Relaxed structures from a DFT study of interstitial O at the Si core of the basal 30° Shockley partial in SiC (P63mc)

They can include metastable forms and reference structures, such as a clean host or a free molecule. Learned potentials proposed many of the starting structures, and made any amorphous part.

The defect in the perfect supercell (C448OSi448, charge +2, net moment 1 μB), relaxed in r2SCAN:
897
Lattice="18.6574 -20.1532 -1.5388 18.6574 20.1532 1.5388 0 0 12.3107" pbc="T T T"
Si 17.731 -17.588 0
C 17.756 -15.715 0
Si 15.977 -15.098 0
Si 21.32 -15.114 -0.001
C 15.987 -13.216 0
C 21.321 -13.228 0
Si 14.209 -12.587 0
Si 19.545 -12.59 0
Si 24.878 -12.596 -0.001
C 14.214 -10.696 0
C 19.546 -10.699 0
C 24.877 -10.702 0
Si 10.662 -10.076 0
Si 15.992 -10.072 0.001
Si 21.324 -10.076 0
Si 26.654 -10.077 0
C 10.666 -8.189 -0.001
C 15.994 -8.186 0
C 21.324 -8.188 0
C 26.653 -8.189 0
Si 7.118 -7.565 -0.001
Si 12.443 -7.555 0
Si 17.771 -7.555 0
Si 23.101 -7.557 0.001
Si 28.43 -7.557 0.001
C 7.125 -5.671 -0.003
C 12.446 -5.662 -0.001
C 17.772 -5.661 0
C 23.1 -5.663 0
C 28.429 -5.663 0
Si 5.353 -5.055 -0.002
Si 10.671 -5.04 -0.002
Si 15.996 -5.037 -0.001
Si 21.323 -5.038 -0.001
Si 26.651 -5.039 0
Si 31.98 -5.039 0
C 5.365 -3.166 -0.004
C 10.674 -3.151 -0.001
C 21.323 -3.15 0
C 26.65 -3.151 0
C 15.997 -3.149 0
C 31.978 -3.148 0
Si 3.598 -2.548 -0.006
Si 8.901 -2.522 -0.003
Si 14.221 -2.517 -0.001
Si 19.547 -2.518 0
Si 24.873 -2.519 0
Si 30.197 -2.518 0
C 3.651 -0.644 -0.035
C 8.902 -0.626 -0.004
C 14.221 -0.623 -0.001
C 19.546 -0.624 0
C 24.871 -0.625 0
C 30.189 -0.623 -0.001
C 35.449 -0.614 -0.031
Si 15.997 0.001 0
Si 21.322 0 0.001
Si 26.645 0 0.001
Si 20.429 -17.637 1.546
C 15.095 -15.729 1.541
C 20.428 -15.744 1.536
Si 18.651 -15.102 1.542
C 13.322 -13.221 1.539
C 18.656 -13.22 1.54
C 23.988 -13.229 1.538
Si 16.877 -12.587 1.539
Si 22.212 -12.595 1.538
C 11.55 -10.699 1.539
C 16.881 -10.696 1.539
C 22.212 -10.702 1.539
Si 13.326 -10.072 1.539
Si 18.658 -10.073 1.539
Si 23.989 -10.077 1.539
C 8.003 -8.193 1.539
C 13.329 -8.186 1.539
C 18.659 -8.187 1.539
C 23.988 -8.19 1.539
C 29.319 -8.188 1.539
Si 9.78 -7.559 1.539
Si 15.107 -7.554 1.539
Si 20.436 -7.556 1.539
Si 25.765 -7.558 1.539
C 9.785 -5.665 1.538
C 15.109 -5.661 1.538
C 20.436 -5.662 1.539
C 25.764 -5.663 1.539
C 31.094 -5.661 1.539
Si 8.011 -5.045 1.538
Si 13.333 -5.037 1.538
Si 18.66 -5.037 1.538
Si 23.987 -5.039 1.538
Si 29.315 -5.039 1.539
C 8.017 -3.156 1.538
C 23.986 -3.151 1.539
C 13.335 -3.15 1.538
C 18.66 -3.149 1.539
C 29.314 -3.15 1.539
Si 6.247 -2.528 1.538
Si 11.56 -2.519 1.538
Si 16.884 -2.517 1.538
Si 22.21 -2.519 1.538
Si 27.535 -2.519 1.539
Si 32.858 -2.517 1.539
C 1.368 -0.973 1.538
C 6.253 -0.63 1.538
C 11.56 -0.624 1.538
C 16.883 -0.623 1.539
C 22.209 -0.624 1.539
C 27.532 -0.624 1.539
C 32.837 -0.621 1.539
O 0.211 -0.192 1.54
Si 2.905 -0.009 1.538
Si 8.025 -0.002 1.538
Si 13.335 0.001 1.539
Si 18.659 0.001 1.539
Si 23.984 0 1.54
Si 29.304 0.001 1.54
Si 34.588 0.014 1.539
C 2.656 1.859 1.538
C 8.007 1.888 1.538
C 13.332 1.89 1.538
C 18.658 1.889 1.539
C 23.984 1.888 1.539
C 29.309 1.89 1.539
C 34.629 1.899 1.539
Si 4.455 2.52 1.538
Si 9.783 2.521 1.538
Si 15.108 2.521 1.539
Si 20.434 2.52 1.539
Si 25.76 2.52 1.54
Si 31.082 2.525 1.54
C 4.44 4.409 1.538
C 9.777 4.415 1.538
C 15.106 4.415 1.538
C 20.434 4.414 1.539
C 25.762 4.414 1.539
C 31.089 4.418 1.539
Si 8.001 5.04 1.538
Si 13.329 5.04 1.538
Si 18.657 5.038 1.538
Si 23.985 5.037 1.538
Si 29.311 5.041 1.539
C 7.998 6.927 1.538
C 13.328 6.928 1.539
C 18.658 6.927 1.539
C 23.988 6.925 1.539
C 29.316 6.928 1.539
Si 11.551 7.559 1.538
Si 16.881 7.558 1.538
Si 22.211 7.555 1.538
Si 27.539 7.558 1.538
C 22.213 9.449 1.538
C 11.55 9.453 1.539
C 16.881 9.452 1.539
C 27.543 9.451 1.538
Si 13.327 10.077 1.539
Si 18.658 10.072 1.539
Si 23.993 10.068 1.537
C 13.327 11.966 1.539
C 18.659 11.961 1.538
C 23.997 11.954 1.534
Si 15.103 12.595 1.539
Si 20.439 12.582 1.537
C 15.103 14.494 1.539
C 20.441 14.477 1.539
Si 18.655 15.085 1.534
C 18.655 16.982 1.542
Si 16.872 17.632 1.539
C 18.616 -18.198 1.566
Si 17.737 -17.583 3.11
C 17.755 -15.71 3.087
Si 15.977 -15.096 3.081
Si 21.322 -15.114 3.076
C 15.986 -13.215 3.079
C 21.321 -13.228 3.076
Si 14.209 -12.587 3.078
Si 19.546 -12.589 3.078
Si 24.878 -12.596 3.077
C 14.214 -10.695 3.078
C 19.547 -10.698 3.078
C 24.877 -10.702 3.077
Si 10.662 -10.076 3.079
Si 15.992 -10.072 3.078
Si 21.324 -10.075 3.078
Si 26.654 -10.077 3.078
C 10.666 -8.188 3.078
C 15.994 -8.185 3.078
C 21.324 -8.188 3.077
C 26.653 -8.189 3.078
Si 7.118 -7.565 3.079
Si 12.443 -7.556 3.078
Si 17.771 -7.554 3.078
Si 23.101 -7.557 3.078
Si 28.43 -7.557 3.078
C 7.125 -5.671 3.079
C 12.446 -5.662 3.078
C 17.772 -5.661 3.077
C 23.1 -5.663 3.078
C 28.429 -5.663 3.078
Si 5.353 -5.055 3.078
Si 10.671 -5.04 3.077
Si 15.996 -5.037 3.077
Si 21.324 -5.038 3.077
Si 26.651 -5.039 3.078
Si 31.98 -5.038 3.078
C 5.365 -3.166 3.081
C 10.674 -3.151 3.078
C 21.323 -3.15 3.078
C 26.65 -3.151 3.078
C 15.997 -3.149 3.078
C 31.978 -3.148 3.079
Si 3.598 -2.548 3.082
Si 8.901 -2.522 3.078
Si 14.221 -2.517 3.077
Si 19.547 -2.518 3.077
Si 24.873 -2.519 3.078
Si 30.197 -2.518 3.079
C 3.65 -0.644 3.112
C 8.902 -0.626 3.08
C 14.221 -0.623 3.077
C 19.546 -0.624 3.078
C 24.871 -0.625 3.078
C 30.189 -0.623 3.08
C 35.448 -0.614 3.11
Si 5.401 -0.004 3.097
Si 10.676 0.001 3.079
Si 15.997 0.001 3.078
Si 21.322 0 3.078
Si 26.645 0 3.079
Si 31.956 0.005 3.083
C 5.343 1.885 3.078
C 10.669 1.889 3.078
C 15.995 1.89 3.077
C 21.321 1.888 3.078
C 26.647 1.888 3.078
C 31.97 1.892 3.08
Si 7.121 2.522 3.077
Si 12.445 2.521 3.078
Si 17.771 2.521 3.078
Si 23.097 2.52 3.078
Si 28.421 2.521 3.079
Si 33.739 2.533 3.084
C 7.111 4.415 3.077
C 12.442 4.415 3.077
C 17.77 4.415 3.077
C 23.098 4.414 3.078
C 28.425 4.415 3.078
Si 5.333 5.037 3.078
Si 10.665 5.04 3.077
Si 15.993 5.039 3.077
Si 21.322 5.038 3.077
Si 26.649 5.039 3.078
Si 31.973 5.046 3.079
C 10.663 6.928 3.078
C 15.993 6.927 3.078
C 21.323 6.926 3.078
C 26.652 6.926 3.078
Si 8.886 7.558 3.077
Si 14.216 7.558 3.077
Si 19.546 7.556 3.077
Si 24.875 7.555 3.077
Si 30.203 7.561 3.078
C 24.879 9.449 3.078
C 8.885 9.452 3.078
C 14.215 9.453 3.078
C 19.547 9.451 3.078
Si 10.662 10.077 3.078
Si 15.992 10.074 3.078
Si 21.326 10.07 3.078
Si 26.656 10.073 3.078
C 15.991 11.964 3.078
C 21.33 11.958 3.078
Si 12.437 12.596 3.078
Si 17.768 12.586 3.078
Si 23.119 12.57 3.078
C 17.766 14.482 3.078
C 23.139 14.451 3.077
Si 21.373 15.046 3.077
Si 15.989 15.114 3.078
C 21.418 16.904 3.077
C 15.987 17.014 3.078
Si 19.64 17.414 3.077
Si 37.113 0.134 3.215
Si 18.642 -20.14 4.619
C 18.649 -18.255 4.617
Si 20.432 -17.629 4.617
C 15.093 -15.729 4.619
C 20.43 -15.737 4.615
Si 18.655 -15.099 4.622
C 13.322 -13.221 4.617
C 18.657 -13.217 4.618
C 23.988 -13.228 4.616
Si 16.878 -12.586 4.617
Si 22.212 -12.595 4.616
C 11.55 -10.699 4.617
C 16.881 -10.695 4.617
C 22.212 -10.702 4.616
Si 13.327 -10.073 4.617
Si 18.659 -10.072 4.617
Si 23.989 -10.077 4.617
C 8.002 -8.191 4.618
C 13.33 -8.186 4.617
C 18.659 -8.186 4.616
C 23.988 -8.189 4.616
C 29.319 -8.188 4.617
Si 9.779 -7.558 4.618
Si 15.107 -7.554 4.617
Si 20.436 -7.556 4.617
Si 25.765 -7.558 4.617
C 9.783 -5.664 4.617
C 15.109 -5.661 4.616
C 20.436 -5.662 4.616
C 25.764 -5.664 4.617
C 31.094 -5.661 4.617
Si 8.009 -5.043 4.617
Si 13.333 -5.037 4.616
Si 18.66 -5.037 4.616
Si 23.987 -5.039 4.616
Si 29.315 -5.039 4.617
C 8.014 -3.154 4.619
C 23.986 -3.151 4.617
C 13.335 -3.149 4.617
C 18.66 -3.149 4.616
C 29.314 -3.15 4.618
Si 6.243 -2.526 4.621
Si 11.56 -2.518 4.617
Si 16.884 -2.517 4.616
Si 22.21 -2.519 4.616
Si 27.535 -2.519 4.617
Si 32.861 -2.519 4.619
C 0.87 -0.608 4.554
C 6.256 -0.63 4.633
C 11.56 -0.624 4.618
C 16.884 -0.623 4.616
C 22.208 -0.624 4.617
C 27.531 -0.624 4.618
C 32.833 -0.622 4.629
Si 2.68 0.003 4.598
Si 8.024 0 4.625
Si 13.336 0.001 4.617
Si 18.66 0.001 4.617
Si 23.983 0 4.617
Si 29.303 0.001 4.62
Si 34.585 0.011 4.65
C 2.664 1.886 4.613
C 8.005 1.888 4.617
C 13.332 1.89 4.616
C 18.658 1.889 4.616
C 23.984 1.888 4.617
C 29.308 1.89 4.618
C 34.628 1.901 4.627
Si 4.449 2.519 4.615
Si 9.782 2.521 4.617
Si 15.108 2.521 4.617
Si 20.434 2.52 4.617
Si 25.759 2.52 4.617
Si 31.081 2.525 4.62
C 4.441 4.412 4.615
C 9.776 4.415 4.616
C 15.106 4.415 4.616
C 20.434 4.414 4.616
C 25.762 4.414 4.617
C 31.088 4.418 4.617
Si 8 5.039 4.616
Si 13.329 5.04 4.616
Si 18.658 5.039 4.616
Si 23.985 5.038 4.616
Si 29.311 5.041 4.617
C 7.997 6.926 4.616
C 13.328 6.928 4.617
C 18.658 6.927 4.617
C 23.987 6.925 4.617
C 29.316 6.928 4.617
Si 11.551 7.559 4.616
Si 16.881 7.558 4.616
Si 22.211 7.555 4.616
Si 27.539 7.558 4.617
C 22.213 9.449 4.617
C 11.55 9.453 4.617
C 16.881 9.452 4.617
C 27.543 9.452 4.617
Si 13.327 10.077 4.617
Si 18.658 10.072 4.617
Si 23.993 10.068 4.62
C 13.327 11.966 4.617
C 18.659 11.961 4.617
C 23.997 11.954 4.621
Si 15.103 12.595 4.617
Si 20.439 12.582 4.619
C 15.103 14.494 4.617
C 20.441 14.477 4.615
Si 18.655 15.085 4.621
C 18.655 16.982 4.613
Si 16.872 17.632 4.617
C 3.547 -0.624 6.149
C 21.326 17.008 6.149
Si 19.546 17.632 6.136
Si 17.758 -17.622 6.156
C 17.763 -15.731 6.155
Si 15.983 -15.104 6.155
Si 21.323 -15.113 6.155
C 15.989 -13.219 6.155
C 21.322 -13.226 6.155
Si 14.211 -12.589 6.155
Si 19.547 -12.586 6.155
Si 24.877 -12.596 6.155
C 14.215 -10.697 6.156
C 19.547 -10.696 6.155
C 24.877 -10.702 6.155
Si 10.662 -10.075 6.156
Si 15.992 -10.072 6.156
Si 21.325 -10.075 6.156
Si 26.654 -10.077 6.156
C 10.666 -8.188 6.156
C 15.994 -8.185 6.155
C 21.324 -8.188 6.155
C 26.653 -8.189 6.155
Si 7.113 -7.559 6.156
Si 12.443 -7.555 6.156
Si 17.772 -7.554 6.156
Si 23.101 -7.557 6.156
Si 28.429 -7.558 6.156
C 7.114 -5.663 6.155
C 12.445 -5.662 6.155
C 17.773 -5.661 6.155
C 23.1 -5.663 6.155
C 28.428 -5.663 6.156
Si 5.338 -5.041 6.154
Si 10.67 -5.039 6.155
Si 15.997 -5.037 6.155
Si 21.324 -5.038 6.155
Si 26.651 -5.039 6.155
Si 31.98 -5.039 6.156
C 5.336 -3.15 6.154
C 10.672 -3.15 6.156
C 21.323 -3.15 6.155
C 26.649 -3.151 6.156
C 15.998 -3.149 6.155
C 31.979 -3.15 6.157
Si 3.559 -2.52 6.154
Si 8.898 -2.52 6.157
Si 14.222 -2.517 6.155
Si 19.547 -2.518 6.155
Si 24.872 -2.519 6.155
Si 30.198 -2.519 6.157
C 8.902 -0.625 6.161
C 14.223 -0.623 6.155
C 19.546 -0.624 6.155
C 24.869 -0.625 6.156
C 30.188 -0.623 6.16
C 35.526 -0.618 6.156
Si 5.338 -0.002 6.154
Si 10.676 0.001 6.158
Si 15.998 0.002 6.156
Si 21.322 0 6.156
Si 26.643 0 6.156
Si 31.956 0.004 6.165
C 5.332 1.886 6.154
C 10.668 1.889 6.156
C 15.995 1.89 6.155
C 21.321 1.888 6.155
C 26.645 1.888 6.156
C 31.968 1.893 6.159
Si 7.113 2.519 6.155
Si 12.445 2.521 6.156
Si 17.771 2.521 6.156
Si 23.097 2.52 6.156
Si 28.42 2.522 6.156
Si 33.739 2.533 6.163
C 7.108 4.413 6.154
C 12.441 4.415 6.155
C 17.77 4.415 6.155
C 23.098 4.414 6.155
C 28.424 4.416 6.156
Si 5.332 5.038 6.154
Si 10.665 5.039 6.155
Si 15.994 5.039 6.155
Si 21.321 5.038 6.155
Si 26.648 5.039 6.155
Si 31.973 5.046 6.157
C 10.663 6.927 6.155
C 15.993 6.928 6.155
C 21.323 6.926 6.156
C 26.652 6.926 6.156
Si 8.886 7.558 6.155
Si 14.216 7.559 6.155
Si 19.546 7.557 6.155
Si 24.875 7.556 6.156
Si 30.203 7.562 6.156
C 24.879 9.449 6.158
C 8.885 9.452 6.155
C 14.216 9.453 6.155
C 19.547 9.452 6.156
Si 10.662 10.077 6.156
Si 15.992 10.075 6.156
Si 21.326 10.072 6.157
Si 26.656 10.074 6.157
C 15.992 11.966 6.155
C 21.327 11.961 6.157
Si 12.437 12.596 6.156
Si 17.769 12.589 6.158
Si 23.105 12.59 6.155
C 17.768 14.486 6.16
C 23.106 14.488 6.153
Si 15.989 15.113 6.157
Si 21.328 15.109 6.153
C 15.99 17.005 6.156
Si 18.642 -20.14 7.693
C 18.649 -18.255 7.694
Si 20.433 -17.629 7.693
C 15.093 -15.729 7.692
C 20.43 -15.737 7.695
Si 18.655 -15.099 7.688
C 13.322 -13.221 7.694
C 18.657 -13.217 7.692
C 23.988 -13.228 7.694
Si 16.878 -12.586 7.693
Si 22.212 -12.595 7.694
C 11.55 -10.699 7.694
C 16.881 -10.695 7.694
C 22.212 -10.702 7.694
Si 13.327 -10.073 7.694
Si 18.659 -10.072 7.695
Si 23.989 -10.077 7.695
C 8 -8.189 7.694
C 13.33 -8.186 7.694
C 18.659 -8.186 7.694
C 23.988 -8.189 7.694
C 29.318 -8.188 7.694
Si 9.778 -7.557 7.694
Si 15.107 -7.554 7.694
Si 20.436 -7.556 7.695
Si 25.765 -7.558 7.695
C 9.779 -5.662 7.694
C 15.109 -5.661 7.694
C 20.436 -5.662 7.694
C 25.764 -5.664 7.694
C 31.093 -5.663 7.694
Si 8.003 -5.039 7.693
Si 13.334 -5.037 7.693
Si 18.66 -5.037 7.694
Si 23.987 -5.039 7.694
Si 29.314 -5.039 7.694
C 23.986 -3.151 7.694
C 29.313 -3.151 7.695
C 8.003 -3.15 7.694
C 13.336 -3.149 7.694
C 18.66 -3.149 7.694
Si 6.226 -2.521 7.693
Si 11.561 -2.518 7.693
Si 16.884 -2.517 7.694
Si 22.21 -2.519 7.694
Si 27.535 -2.519 7.694
Si 32.866 -2.517 7.694
C 0.886 -0.619 7.694
C 6.221 -0.626 7.694
C 11.564 -0.624 7.694
C 16.884 -0.623 7.694
C 22.208 -0.624 7.694
C 27.528 -0.625 7.695
C 32.861 -0.62 7.695
Si 2.669 0.004 7.694
Si 8.005 -0.001 7.694
Si 13.338 0.002 7.694
Si 18.66 0.001 7.695
Si 23.983 0 7.695
Si 29.299 0.002 7.695
Si 34.634 0.008 7.695
C 2.663 1.89 7.694
C 8 1.887 7.694
C 13.332 1.89 7.694
C 18.658 1.889 7.694
C 23.984 1.888 7.694
C 29.306 1.89 7.695
C 34.638 1.897 7.694
Si 4.445 2.52 7.694
Si 9.779 2.52 7.694
Si 15.108 2.522 7.694
Si 20.434 2.52 7.695
Si 25.759 2.52 7.695
Si 31.078 2.526 7.695
C 4.441 4.413 7.694
C 9.775 4.414 7.694
C 15.106 4.416 7.694
C 20.434 4.414 7.694
C 25.761 4.414 7.694
C 31.086 4.419 7.694
Si 7.998 5.038 7.693
Si 13.329 5.04 7.693
Si 18.658 5.039 7.693
Si 23.985 5.038 7.694
Si 29.31 5.042 7.694
C 7.997 6.926 7.694
C 13.328 6.928 7.694
C 18.658 6.927 7.694
C 23.987 6.926 7.695
C 29.315 6.929 7.695
Si 11.551 7.559 7.694
Si 16.881 7.559 7.694
Si 22.211 7.557 7.694
Si 27.539 7.559 7.694
C 11.551 9.453 7.694
C 16.882 9.454 7.694
C 22.213 9.451 7.695
C 27.543 9.452 7.695
Si 13.327 10.077 7.695
Si 18.659 10.075 7.695
Si 23.991 10.074 7.695
C 13.327 11.966 7.694
C 18.66 11.965 7.695
C 23.992 11.964 7.695
Si 15.103 12.596 7.695
Si 20.437 12.594 7.694
C 15.102 14.493 7.695
C 20.437 14.493 7.693
Si 18.661 15.117 7.693
C 18.661 17.015 7.687
Si 16.877 17.636 7.694
Si 17.737 -17.583 9.201
C 17.755 -15.71 9.223
Si 15.977 -15.096 9.229
Si 21.322 -15.114 9.233
C 15.986 -13.215 9.232
C 21.321 -13.228 9.234
Si 14.209 -12.587 9.233
Si 19.546 -12.589 9.232
Si 24.878 -12.596 9.232
C 14.215 -10.695 9.233
C 19.547 -10.698 9.233
C 24.877 -10.702 9.233
Si 10.663 -10.075 9.233
Si 15.992 -10.072 9.233
Si 21.324 -10.075 9.234
Si 26.654 -10.077 9.233
C 10.666 -8.188 9.232
C 15.994 -8.186 9.233
C 21.324 -8.188 9.233
C 26.653 -8.189 9.233
Si 7.113 -7.559 9.233
Si 12.443 -7.555 9.233
Si 17.772 -7.554 9.233
Si 23.101 -7.557 9.233
Si 28.43 -7.558 9.234
C 7.114 -5.663 9.232
C 12.445 -5.662 9.232
C 17.773 -5.661 9.233
C 23.1 -5.663 9.233
C 28.428 -5.663 9.233
Si 5.338 -5.041 9.232
Si 10.67 -5.039 9.231
Si 15.997 -5.037 9.232
Si 21.323 -5.038 9.232
Si 26.651 -5.039 9.233
Si 31.98 -5.039 9.232
C 5.336 -3.15 9.234
C 10.672 -3.15 9.231
C 21.323 -3.15 9.233
C 26.649 -3.151 9.234
C 15.998 -3.149 9.233
C 31.979 -3.15 9.232
Si 3.559 -2.52 9.234
Si 8.898 -2.52 9.229
Si 14.222 -2.517 9.232
Si 19.547 -2.518 9.232
Si 24.872 -2.519 9.233
Si 30.198 -2.519 9.232
C 3.547 -0.624 9.239
C 8.902 -0.625 9.226
C 14.223 -0.623 9.233
C 19.546 -0.624 9.233
C 24.869 -0.625 9.234
C 30.188 -0.623 9.23
C 35.526 -0.618 9.233
Si 5.338 -0.002 9.233
Si 10.676 0.001 9.23
Si 15.998 0.002 9.233
Si 21.322 0 9.234
Si 26.643 0 9.234
Si 31.956 0.004 9.225
C 5.332 1.886 9.233
C 10.668 1.889 9.231
C 15.995 1.89 9.233
C 21.321 1.888 9.233
C 26.645 1.888 9.234
C 31.968 1.893 9.23
Si 7.113 2.519 9.233
Si 12.445 2.521 9.232
Si 17.771 2.521 9.233
Si 23.097 2.52 9.234
Si 28.419 2.522 9.234
Si 33.739 2.533 9.226
C 7.108 4.413 9.233
C 12.441 4.415 9.232
C 17.77 4.415 9.233
C 23.098 4.414 9.233
C 28.424 4.416 9.233
Si 5.332 5.038 9.232
Si 10.665 5.039 9.232
Si 15.994 5.04 9.232
Si 21.321 5.038 9.232
Si 26.648 5.039 9.233
Si 31.973 5.046 9.232
C 10.663 6.927 9.232
C 15.993 6.928 9.233
C 21.322 6.926 9.233
C 26.651 6.927 9.233
Si 8.886 7.558 9.232
Si 14.216 7.559 9.232
Si 19.546 7.558 9.232
Si 24.875 7.557 9.233
Si 30.203 7.562 9.233
C 8.885 9.452 9.233
C 14.216 9.454 9.233
C 19.547 9.452 9.233
C 24.878 9.452 9.233
Si 10.662 10.076 9.233
Si 15.993 10.077 9.234
Si 21.325 10.075 9.233
Si 26.655 10.076 9.234
C 15.994 11.968 9.233
C 21.325 11.966 9.233
Si 12.437 12.596 9.234
Si 17.771 12.598 9.233
Si 23.104 12.595 9.233
C 17.772 14.498 9.233
C 23.104 14.491 9.232
Si 15.991 15.116 9.233
Si 21.328 15.114 9.232
C 15.99 17.007 9.233
C 21.326 17.006 9.233
Si 19.549 17.634 9.233
C 18.616 -18.198 10.745
Si 34.585 0.011 10.739
Si 20.429 -17.637 10.765
C 15.095 -15.729 10.77
C 20.428 -15.744 10.774
Si 18.651 -15.102 10.768
C 13.323 -13.221 10.772
C 18.656 -13.22 10.771
C 23.988 -13.229 10.772
Si 16.877 -12.587 10.771
Si 22.212 -12.595 10.771
C 11.55 -10.699 10.772
C 16.881 -10.696 10.772
C 22.212 -10.702 10.772
Si 13.326 -10.072 10.772
Si 18.658 -10.073 10.772
Si 23.989 -10.077 10.772
C 8.002 -8.191 10.769
C 13.33 -8.186 10.771
C 18.659 -8.187 10.772
C 23.988 -8.189 10.772
C 29.319 -8.188 10.772
Si 9.779 -7.558 10.771
Si 15.107 -7.554 10.772
Si 20.436 -7.556 10.772
Si 25.765 -7.558 10.772
C 9.783 -5.664 10.77
C 15.109 -5.661 10.771
C 20.436 -5.662 10.772
C 25.764 -5.664 10.772
C 31.094 -5.661 10.772
Si 8.009 -5.043 10.769
Si 13.333 -5.037 10.771
Si 18.66 -5.037 10.771
Si 23.987 -5.039 10.771
Si 29.315 -5.039 10.772
C 8.014 -3.154 10.768
C 23.986 -3.151 10.772
C 13.335 -3.149 10.771
C 18.66 -3.149 10.772
C 29.314 -3.15 10.772
Si 6.243 -2.526 10.766
Si 11.56 -2.518 10.77
Si 16.884 -2.517 10.771
Si 22.21 -2.519 10.772
Si 27.535 -2.519 10.772
Si 32.861 -2.519 10.77
C 0.87 -0.608 10.834
C 6.256 -0.63 10.754
C 11.56 -0.624 10.77
C 16.884 -0.623 10.772
C 22.208 -0.624 10.772
C 27.532 -0.624 10.772
C 32.833 -0.622 10.76
Si 2.681 0.003 10.79
Si 8.024 0 10.763
Si 13.336 0.001 10.771
Si 18.66 0.001 10.773
Si 23.983 0 10.773
Si 29.303 0.001 10.771
C 2.664 1.886 10.775
C 8.005 1.888 10.77
C 13.332 1.89 10.771
C 18.658 1.889 10.772
C 23.984 1.888 10.772
C 29.308 1.89 10.772
C 34.628 1.901 10.762
Si 4.449 2.519 10.772
Si 9.782 2.521 10.771
Si 15.108 2.521 10.772
Si 20.434 2.52 10.772
Si 25.759 2.52 10.773
Si 31.081 2.525 10.77
C 4.441 4.412 10.772
C 9.776 4.415 10.771
C 15.106 4.415 10.771
C 20.434 4.414 10.772
C 25.761 4.414 10.772
C 31.088 4.418 10.771
Si 8 5.039 10.77
Si 13.329 5.04 10.771
Si 18.657 5.039 10.771
Si 23.985 5.038 10.771
Si 29.311 5.041 10.772
C 7.997 6.926 10.771
C 13.328 6.928 10.771
C 18.658 6.927 10.772
C 23.987 6.926 10.771
C 29.316 6.929 10.772
Si 11.551 7.559 10.771
Si 16.881 7.559 10.771
Si 22.211 7.557 10.771
Si 27.539 7.559 10.771
C 11.551 9.453 10.772
C 16.881 9.454 10.772
C 22.213 9.451 10.771
C 27.543 9.452 10.771
Si 13.327 10.077 10.772
Si 18.659 10.075 10.772
Si 23.991 10.074 10.772
C 13.327 11.966 10.772
C 18.66 11.965 10.771
C 23.992 11.964 10.771
Si 15.103 12.596 10.772
Si 20.437 12.594 10.772
C 15.102 14.493 10.771
C 20.438 14.493 10.772
Si 18.661 15.117 10.773
C 18.661 17.015 10.779
Si 16.877 17.636 10.772
Si 37.114 0.134 12.174
Si 5.401 -0.004 12.29
Si 10.676 0.001 12.309
Si 31.956 0.005 12.307
C 5.343 1.885 12.309
C 10.669 1.889 12.309
C 15.995 1.89 12.31
C 21.321 1.888 12.311
C 26.647 1.888 12.311
C 31.97 1.892 12.309
Si 7.121 2.522 12.31
Si 12.445 2.521 12.31
Si 17.771 2.521 12.311
Si 23.097 2.52 12.311
Si 28.421 2.521 12.311
Si 33.74 2.533 12.305
C 7.111 4.415 12.31
C 12.442 4.415 12.31
C 17.77 4.415 12.31
C 23.098 4.414 12.311
C 28.425 4.415 12.311
Si 5.333 5.037 12.309
Si 10.665 5.04 12.309
Si 15.994 5.039 12.31
Si 21.321 5.038 12.31
Si 26.649 5.039 12.31
Si 31.973 5.046 12.31
C 10.663 6.928 12.31
C 15.993 6.928 12.31
C 21.323 6.926 12.31
C 26.652 6.926 12.311
Si 8.886 7.558 12.31
Si 14.216 7.559 12.31
Si 19.546 7.557 12.31
Si 24.876 7.555 12.309
Si 30.203 7.561 12.31
C 24.879 9.448 12.308
C 8.885 9.452 12.311
C 14.216 9.453 12.311
C 19.547 9.452 12.31
Si 10.662 10.077 12.311
Si 15.992 10.075 12.311
Si 21.326 10.072 12.31
Si 26.656 10.074 12.31
C 15.992 11.965 12.311
C 21.327 11.961 12.309
Si 12.437 12.596 12.311
Si 17.769 12.589 12.308
Si 23.105 12.59 12.311
C 17.767 14.486 12.306
C 23.106 14.488 12.312
Si 15.989 15.113 12.309
Si 21.328 15.109 12.312
C 15.99 17.005 12.311
C 21.327 17.008 12.316
Si 19.546 17.631 12.33
